Computed values

With r2SCAN+rVV10//rev-vdW-DF2, we obtain for the reaction Ru(cymene)(tmm)* → Ru(cyclo[C(C(CH3)2)CHCHC(CH3)CHCH])(tmm)* + H* on Ru(0001) precovered with 5.0 H per nm² (1.59 nm² cell, cymene: p-cymene, tmm: trimethylenemethane) (remark: the same calculation in rev-vdW-DF2 missed its lab check on clean surfaces' barriers; the search may have missed a lower arrangement of the layer) an activation energy from the adsorbed reactant of 0.15 eV and a change in apparent activation energy relative to the clean surface, both measured from the gas phase of 0.15 eV.
With RPBE//rev-vdW-DF2, we obtain for the reaction Ti(CH3)Cl3* → TiCl3* + CH3* on Si-terminated C49-TiSi2(021) (axes a < c < b) (remark: DFT didn't follow the whole path; the reactant is unbound in this method, so this means little) an activation energy from the adsorbed reactant of 0.96 eV.